Simulation summary

When a slab model of the (001) surface of AgHf (about 13 Å thick, with Zr for the outermost Hf) is calculated with PBEsol, the density of states N(E) averaged over approximately E_F ± 0.2 eV is 0.995 states/eV per atom. We ran HSE06 on the (110) monoclinic Pt5Ge surface (C2/m, No. 12) (13.4 Å film) and found that its density of states N(E) averaged over approximately E_F ± 0.2 eV is 0.522 states/eV per atom. When the (110) tetragonal Mo5W4Nb surface (P4/mmm, No. 123) (8.9 Å film) is calculated with r2SCAN, the density of states N(E) averaged over approximately E_F ± 0.2 eV is 0.694 states/eV per atom. We ran PBEsol on the (001) cubic AlW4Se8 surface (F-43m, No. 216) (5.1 Å film) and found that its density of states N(E) averaged over approximately E_F ± 0.2 eV is 0.390 states/eV per atom. We ran PBEsol on the (11-20) surface of ScZrN2 (R-3m) (4.8 Å film) and found that its density of states N(E) averaged over approximately E_F ± 0.2 eV is 0.374 states/eV per atom. We ran PBEsol on a slab model of the (110) surface of IrTaTi2 (about 9 Å thick) and found that its density of states N(E) averaged over approximately E_F ± 0.2 eV is 0.960 states/eV per atom. We ran HSEsol on the (11-20) trigonal Zn2Au2YSr surface (P-3m1, No. 164) (6.8 Å film) (remark: doubtful) and found that its density of states N(E) averaged over approximately E_F ± 0.2 eV is 0.711 states/eV per atom. We ran MGGAC on Pd7In3 (C2/m) and found that its density of states N(E) averaged over approximately E_F ± 0.2 eV is 0.278 states/eV per atom. We ran LDA on the (100) surface of LaPtAuAl2 (P4/nmm) (8.7 Å film) and found that its density of states N(E) averaged over approximately E_F ± 0.2 eV is 0.649 states/eV per atom. We ran HSE06 on the (10-10) hexagonal Ni3CoNb2 surface (P63/mmc, No. 194) (8.2 Å film) and found that its density of states N(E) averaged over approximately E_F ± 0.2 eV is 0.405 states/eV per atom, its spin polarisation in the vicinity of the Fermi level is -6.44 % and its maximum local spin moment is 2.030 μB. When the (100) surface of LaIrZn (Pnma) (10.6 Å film) is calculated with HSE06, the density of states N(E) averaged over approximately E_F ± 0.2 eV is 0.436 states/eV per atom. We ran r²SCAN+SOC on the (010) monoclinic Si3CSn2 surface (Cm, No. 8) (5.8 Å film) and found that its density of states N(E) averaged over approximately E_F ± 0.2 eV is 0.340 states/eV per atom. When tetragonal GaNiFe2 (I4/mmm, No. 139) is calculated with LDA, the density of states N(E) averaged over approximately E_F ± 0.2 eV is 0.812 states/eV per atom, the mean magnitude of the group velocity on the Fermi surface is 3.226 10⁵ m/s, the spin polarisation in the vicinity of the Fermi level is -25.73 % and the maximum local spin moment is 2.108 μB. When a (11-20) film of Ca2Mg2Cu (about 8 Å thick (on the ordered crystal's own axes), with Sr for the outermost Ca) is calculated with HSE06, the density of states N(E) averaged over approximately E_F ± 0.2 eV is 0.711 states/eV per atom. We ran r²SCAN+D3(BJ) on the (100) monoclinic Au8Pd3 surface (C2/m, No. 12) (8.6 Å film) and found that its density of states N(E) averaged over approximately E_F ± 0.2 eV is 0.293 states/eV per atom. When the (101) tetragonal InAu2Mg3 surface (P4/mmm, No. 123) (9.5 Å film) is calculated with PBEsol (remark: doubtful), the density of states N(E) averaged over approximately E_F ± 0.2 eV is 0.343 states/eV per atom. When trigonal W5Ta4 (P-3m1, No. 164) is calculated with PBEsol, the density of states N(E) averaged over approximately E_F ± 0.2 eV is 0.606 states/eV per atom. When TiMo8 (I4/mmm) is calculated with rev-vdW-DF2, the density of states N(E) averaged over approximately E_F ± 0.2 eV is 0.542 states/eV per atom. When cubic AlCuNiIr (F-43m, No. 216) is calculated with r2SCAN, the density of states N(E) averaged over approximately E_F ± 0.2 eV is 0.443 states/eV per atom and the mean magnitude of the group velocity on the Fermi surface is 4.634 10⁵ m/s. When orthorhombic In2ZnSc (Cmcm, No. 63) is calculated with PBEsol, the density of states N(E) averaged over approximately E_F ± 0.2 eV is 0.369 states/eV per atom, the Hill-averaged shear modulus G_H is 33.71 GPa, the Hill Young's modulus E_H is 87.83 GPa, the Poisson's ratio (Hill) is 0.303, the aggregate compressional wave velocity V_P is 4.100 km s⁻¹ and the shear sound speed (polycrystalline) is 2.181 km s⁻¹. When Ti3Mo2Al (P4/mmm) is calculated with optB88-vdW, the density of states N(E) averaged over approximately E_F ± 0.2 eV is 1.008 states/eV per atom. When the (110) tetragonal CrPrO4 surface (I41/amd, No. 141) (5.1 Å film) is calculated with PBEsol, the density of states N(E) averaged over approximately E_F ± 0.2 eV is 1.139 states/eV per atom, the spin polarisation in the vicinity of the Fermi level is 100 % and the maximum local spin moment is 1.818 μB. We ran rev-vdW-DF2 on the (0001) surface of Ta (P63/mmc) (13.7 Å film) and found that its density of states N(E) averaged over approximately E_F ± 0.2 eV is 1.057 states/eV per atom. When the (110) tetragonal Ni3PtFe2Mn4 surface (P4mm, No. 99) (4.0 Å film) is calculated with PBEsol, the density of states N(E) averaged over approximately E_F ± 0.2 eV is 0.792 states/eV per atom, the spin polarisation in the vicinity of the Fermi level is -11.18 % and the maximum local spin moment is 3.894 μB. When the (10-10) trigonal Al2AgAu2Mg surface (P-3m1, No. 164) (3.9 Å film) is calculated with r2SCAN, the density of states N(E) averaged over approximately E_F ± 0.2 eV is 0.333 states/eV per atom. When cubic Bi3Ba (Pm-3m, No. 221) is calculated with HSE12s, the density of states N(E) averaged over approximately E_F ± 0.2 eV is 0.547 states/eV per atom. When the (0001) hexagonal In3Ti3Sc surface (P63/m, No. 176) (4.7 Å film) is calculated with r2SCAN, the density of states N(E) averaged over approximately E_F ± 0.2 eV is 1.199 states/eV per atom. When the (110) tetragonal CuNi2Ru surface (P4/mmm, No. 123) (5.4 Å film) is calculated with r2SCAN, the density of states N(E) averaged over approximately E_F ± 0.2 eV is 1.247 states/eV per atom. When the (11-20) hexagonal TaSi2 surface (10.3 Å film) is calculated with r2SCAN, the density of states N(E) averaged over approximately E_F ± 0.2 eV is 0.420 states/eV per atom. We ran HSE06 on the (100) tetragonal Ga2Ni2Ca surface (P4/nmm, No. 129) (6.2 Å film) and found that its density of states N(E) averaged over approximately E_F ± 0.2 eV is 0.359 states/eV per atom. When a slab model of the (010) surface of SnAgAu4 (about 13 Å thick (on the ordered crystal's own axes), with In for the outermost Au) is calculated with TASK, the density of states N(E) averaged over approximately E_F ± 0.2 eV is 0.284 states/eV per atom. We ran r²SCAN-L on Sc2Cr2CSi2 (C2/m) and found that its density of states N(E) averaged over approximately E_F ± 0.2 eV is 0.367 states/eV per atom.